Y3Zn4Zr in P4/mmm, (100) surface plane, terminated by Y3Zr over 4 Zn | r²SCAN | E_vac − EF: 3.4 eV
HgCdSe2 in Pmn21, Cd and Hg on each other's sites, charge: 0 | r2SCAN+rVV10 | swap energy ΔE_swap for two nearby atoms: 0.01 eV
alpha-quartz O2Si, oxygen divacancy (V_O–V_O) | r²SCAN (remark: v_O–v_O(+2) may not be converged) | binding energy of the complex ((V_O-V_O)^2+ formed from V_O^0 + V_O^2+, positive = bound): 0.93 eV
Pb2Ti3O8 in C2/m, Cr on Ti's site, site 4h at 0 0.26 0.5 | r2SCAN+rVV10 with HSE06 band edges | ZPL energy for electron capture by the 0 charge state: 2.01 eV | relaxation energy E_rel (electron capture, initial charge 0): 0.93 eV | average phonon energy ⟨ħω⟩ for electron trapping at a defect of charge 0: 69 meV | lower bound on the electron–phonon coupling strength (Huang–Rhys S) for electron capture at defect charge 0: 13.5 | classical barrier for nonradiative electron capture in the 0 charge state: 0.31 eV | luminescence band maximum for radiative capture of an electron by the defect with charge 0: 1.08 eV
Ge4Lu6O17 in P2/c, (10-1) surface plane, terminated by O over Ge and Lu, from the bulk band edges | HSE06 | EA: 2.5 eV
Ga3IrY3 in C2/m, (20-1) surface plane, terminated by Y over Y and Ga | r²SCAN | E_vac − EF: 3.0 eV
Ba5In5O12 in P-1, (001) surface, ending in half a plane of O over BaInO | r²SCAN | direction-averaged surface stress (tensile positive): -0.6 N/m
4H-CSi, Zr on the Si site, Wyckoff position 2a at (0, 0, 0), chemical potentials most favourable to the defect | r2SCAN with HSE06 band edges | ΔEf(q = 0) with the Fermi energy at the VBM: 3.26 eV | ΔEf(q = -1) with the Fermi energy at the VBM: 6.83 eV